We ran PET-MAD-S 1.6+D3(BJ) (machine-learned potential) on LiSbS2 (space group P-3m1, trigonal) and found that its elastic stiffness coefficient c44 is 23.63 GPa, its Poisson's ratio (Hill) is 0.253, its polycrystalline longitudinal sound velocity is 4.627 km/s, its speed of sound (shear waves, polycrystal) is 2.660 km/s and its θD from the mean sound velocity is 323.7 K. When GeSi5 (space group P3m1, trigonal) is calculated with GFN1-xTB (tight binding), the elastic stiffness coefficient c44 is 39.01 GPa, the Poisson's ratio (Hill) is 0.275, the HV (empirical estimate) is 6.640 GPa, the polycrystalline longitudinal sound velocity is 7.323 km/s, the speed of sound (shear waves, polycrystal) is 4.080 km/s and the θD from the mean sound velocity is 480.4 K. We ran PET-OMat-S (machine-learned potential) on Al4AgNi2Cu (space group P4/mmm, tetragonal) and found that its elastic stiffness coefficient c44 is 81.29 GPa. When SiSn (space group F-43m) is calculated with r²SCAN, the elastic stiffness coefficient c44 is 52.38 GPa, the Poisson's ratio (Hill) is 0.228, the HV (empirical estimate) is 6.386 GPa, the polycrystalline longitudinal sound velocity is 5.176 km/s, the speed of sound (shear waves, polycrystal) is 3.071 km/s and the θD from the mean sound velocity is 336.8 K. We ran MACE-MPA-0 (machine-learned potential) on VCoGe (space group P63/mmc) and found that its elastic stiffness coefficient c44 is 40.28 GPa, its Poisson's ratio (Hill) is 0.365, its polycrystalline longitudinal sound velocity is 5.634 km/s, its speed of sound (shear waves, polycrystal) is 2.601 km/s and its θD from the mean sound velocity is 377.2 K. When Mo5TaN6 (space group P-6m2, hexagonal) is calculated with PET-OMat-S (machine-learned potential), the elastic stiffness coefficient c44 is 119.2 GPa. When Hf3Sr2BaO9 (space group P-3m1, trigonal) is calculated with MACE-MPA-0+D3(BJ) (machine-learned potential), the elastic stiffness coefficient c44 is 110.5 GPa, the Poisson's ratio (Hill) is 0.252, the polycrystalline longitudinal sound velocity is 6.235 km/s, the speed of sound (shear waves, polycrystal) is 3.590 km/s and the θD from the mean sound velocity is 490.1 K. When MnCdTe2 (space group R-3m, rhombohedral) is calculated with MACE-MPA-0 (machine-learned potential), the elastic stiffness coefficient c44 is 18.94 GPa, the highest zone-center phonon frequency of the computed cell is 159.8 cm⁻¹, the Poisson's ratio (Hill) is 0.324, the polycrystalline longitudinal sound velocity is 3.305 km/s, the speed of sound (shear waves, polycrystal) is 1.686 km/s and the θD from the mean sound velocity is 188.0 K. We ran GFN1-xTB (tight binding) on YGa6InN8 (space group P-42m, tetragonal) and found that its elastic stiffness coefficient c44 is 38.96 GPa. We ran AM05 on Cd3Na2Te4 (space group P-43m, cubic) and found that its elastic stiffness coefficient c44 is 8.07 GPa. We ran PET-MAD-S 1.6 (machine-learned potential) on AgYSi (space group P-62m, hexagonal) and found that its elastic stiffness coefficient c44 is 62.37 GPa, its Poisson's ratio (Hill) is 0.244, its polycrystalline longitudinal sound velocity is 4.981 km/s, its speed of sound (shear waves, polycrystal) is 2.898 km/s and its θD from the mean sound velocity is 352.3 K. When TaHf4C5 (space group I4/mmm, tetragonal) is calculated with MACE-MPA-0 (machine-learned potential), the elastic stiffness coefficient c44 is 208.8 GPa, the Poisson's ratio (Hill) is 0.211, the polycrystalline longitudinal sound velocity is 6.797 km/s, the speed of sound (shear waves, polycrystal) is 4.115 km/s and the θD from the mean sound velocity is 587.7 K. We ran EAM (force field) on Pt2PdFe (space group P4/mmm, tetragonal) (remark: not the ground state) and found that its elastic stiffness coefficient c44 is 100.4 GPa, its Poisson's ratio (Hill) is 0.370, its polycrystalline longitudinal sound velocity is 4.657 km/s, its speed of sound (shear waves, polycrystal) is 2.114 km/s and its θD from the mean sound velocity is 295.3 K. When ordered HgS0.25Se0.5Te0.25 (space group P3m1, trigonal) is calculated with r²SCAN, the elastic stiffness coefficient c44 is 11.29 GPa, the Poisson's ratio (Hill) is 0.374, the polycrystalline longitudinal sound velocity is 2.923 km/s, the speed of sound (shear waves, polycrystal) is 1.310 km/s and the θD from the mean sound velocity is 141.3 K. We ran EAM (force field) on PdCo2Fe2 (space group R3m, rhombohedral) and found that its elastic stiffness coefficient c44 is 44.72 GPa, its Poisson's ratio (Hill) is 0.352, its polycrystalline longitudinal sound velocity is 4.858 km/s, its speed of sound (shear waves, polycrystal) is 2.321 km/s and its θD from the mean sound velocity is 337.0 K. We ran PBE on TiN (space group Fm-3m, cubic) (same cell size and shape as TiC) and found that its elastic stiffness coefficient c44 is 152.2 GPa, its Poisson's ratio (Hill) is 0.205, its polycrystalline longitudinal sound velocity is 9.150 km/s, its speed of sound (shear waves, polycrystal) is 5.571 km/s and its θD from the mean sound velocity is 845.5 K. When unstrained TiN (B1, Fm-3m) is measured, the Debye temperature is 636 K (calorimetric, computed per mole of metal atoms, not per mole of all atoms, low-temperature specific heat). When unstrained TiN (Fm-3m) is measured, the Poisson's ratio is 0.25, the longitudinal speed of sound is 9.4 km/s (Brillouin scattering) and the transverse speed of sound is 5.72 km/s (Brillouin scattering). When unstrained TiN (cubic, Fm-3m) is measured, the C44 is 163 GPa. We ran PET-OMat-S (machine-learned potential) on CuAu-ordered GaAs0.5Sb0.5 (space group P-4m2, tetragonal) (same cell size and shape as Ga2PSb) and found that its elastic stiffness coefficient c44 is 42.96 GPa. We ran PET-OMat-S (machine-learned potential) on ZrCo2Si6 (space group P-3m1, trigonal) and found that its elastic stiffness coefficient c44 is 86.10 GPa. When NbCs3O8 (space group I-42m, tetragonal) is calculated with SevenNet-l3i5 (machine-learned potential), the elastic stiffness coefficient c44 is 5.48 GPa. When PdPtFe6 (space group P4/mmm, tetragonal) is calculated with EAM (force field), the elastic stiffness coefficient c44 is 82.72 GPa, the Poisson's ratio (Hill) is 0.368, the polycrystalline longitudinal sound velocity is 4.371 km/s, the speed of sound (shear waves, polycrystal) is 1.996 km/s and the θD from the mean sound velocity is 290.2 K. We ran PET-OMat-S (machine-learned potential) on HfGeO4 (space group I-4m2, tetragonal) (same cell size and shape as HfTiO4) and found that its elastic stiffness coefficient c44 is 52.64 GPa, its Poisson's ratio (Hill) is 0.324, its polycrystalline longitudinal sound velocity is 5.860 km/s, its speed of sound (shear waves, polycrystal) is 2.992 km/s and its θD from the mean sound velocity is 425.1 K. When Ga2AuCuSe4 (space group I-4, tetragonal) is calculated with SevenNet-l3i5 (machine-learned potential), the elastic stiffness coefficient c44 is 20.54 GPa, the Poisson's ratio (Hill) is 0.367, the polycrystalline longitudinal sound velocity is 3.576 km/s, the speed of sound (shear waves, polycrystal) is 1.638 km/s and the θD from the mean sound velocity is 190.2 K. We ran r2SCAN+rVV10 on Bi5AsSe3Te3 (space group P3m1, trigonal) and found that its elastic stiffness coefficient c44 is 25.02 GPa and its Poisson's ratio (Hill) is 0.249. We ran MACE-MPA-0 (machine-learned potential) on FeCu3Sb2 (space group P4mm, tetragonal) and found that its elastic stiffness coefficient c44 is 33.44 GPa, its Poisson's ratio (Hill) is 0.347, its polycrystalline longitudinal sound velocity is 3.842 km/s, its speed of sound (shear waves, polycrystal) is 1.862 km/s and its θD from the mean sound velocity is 247.0 K.